Computed values

Formula & Space group & Functional & Energy of mixing from Hf2Ni2GaBi and Ti2Ni2GaBi in the I-42d structure [meV/atom] \\
\hline
HfTiNi2GaBi & Fdd2 & HSE06 & 9.639 \\